DFT results

formula, space group, functional, atomic volume [Å³/atom]
orthorhombic Na2PtZrO5, #62, DFT-r2SCAN, 14.2